Calculated properties

r2SCAN+rVV10 predicts that BiCdSe2Cl (C2/m, No. 12) has a net magnetization of 0.00 μ_B/atom.

r2SCAN gives Sm2SbN (P4/nmm, No. 129) (remark: 4f moments left out) a net magnetization of 0.00 μ_B/atom.

r2SCAN gives LiRu2Rh2 (R-3m, No. 166) a net magnetization of 0.00 μ_B/atom.

optB86b-vdW predicts that CHAsO (Pmn2_1, No. 31) has a net magnetization of 0.00 μ_B/atom.

r2SCAN predicts that CsZn4As3 (P-43m, No. 215) has a net magnetization of 0.00 μ_B/atom.

r2SCAN predicts that BaCoP (P213) has a net magnetization of 0.00 μ_B/atom.

r2SCAN gives Li2Cd2In (P4/mbm, No. 127) a net magnetization of 0.00 μ_B/atom.

r2SCAN predicts that Na2Li16Sb (P-3m1, No. 164) has a net magnetization of 0.00 μ_B/atom.

r2SCAN predicts that Ba2SbO4 (C2/m) has a net magnetization of 0.00 μ_B/atom.

r2SCAN+rVV10 gives Cs3BN2 (P2_1/c, No. 14) a net magnetization of 0.00 μ_B/atom.

r2SCAN predicts that Cs2LiGaF6 (P-3m1, No. 164) has a net magnetization of 0.00 μ_B/atom.

HSE06 gives Th2COF2 (P-4m2, No. 115) a net magnetization of 0.00 μ_B/atom.

r2SCAN+rVV10 predicts that Ca(IO3)2 (P21/c) has a net magnetization of 0.00 μ_B/atom.

r2SCAN+rVV10 gives vanadium monoantimonide (Cmcm, No. 63) a net magnetization of 0.00 μ_B/atom.

r2SCAN gives InPb2Sn (P4/mmm, No. 123) a net magnetization of 0.00 μ_B/atom.

r2SCAN predicts that Ta7Bi (Pm-3, No. 200) has a net magnetization of 0.00 μ_B/atom.

r2SCAN gives CaSn3 (Pm-3m) a net magnetization of 0.00 μ_B/atom.

r2SCAN gives Ge2TaSe4 (P3m1, No. 156) (remark: the magnetic order is undecided) a net magnetization of 0.11 μ_B/atom.

r2SCAN+rVV10 gives Ti3PdN (I4/mcm, No. 140) a net magnetization of 0.00 μ_B/atom.

r2SCAN predicts that LiPaF6 (Fm-3m) has a net magnetization of 0.00 μ_B/atom.

r2SCAN gives ZrAuGa (F-43m) a net magnetization of 0.00 μ_B/atom.

r2SCAN gives Li5Sn2 (R-3m, No. 166) a net magnetization of 0.00 μ_B/atom.

r2SCAN gives Th2O2NF (R-3m) a net magnetization of 0.00 μ_B/atom.

vdW-DF-cx gives BaHgTeSe (Cmc2_1, No. 36) a net magnetization of 0.00 μ_B/atom.

r2SCAN+rVV10 predicts that SrCu2O2 (I4_1/amd, No. 141) has a net magnetization of 0.00 μ_B/atom.

r2SCAN gives Al3BS6 (Cm) a net magnetization of 0.00 μ_B/atom.

r2SCAN predicts that Pb3TiO6 (Pm, No. 6) has a net magnetization of 0.00 μ_B/atom.

r2SCAN gives Na2Be2AsP (P-6m2, No. 187) a net magnetization of 0.00 μ_B/atom.

optB86b-vdW predicts that ordered Sn0.5Ge0.5F2 (P2/c, No. 13) has a net magnetization of 0.00 μ_B/atom.

r2SCAN predicts that ordered Na0.5Li0.5N3 (P-4, No. 81) has a net magnetization of 0.00 μ_B/atom.

PBEsol predicts that RaSrSb (I4/mmm) has a net magnetization of 0.00 μ_B/atom.

r2SCAN gives Li3SrMg4Pt2 (R-3m) a net magnetization of 0.00 μ_B/atom.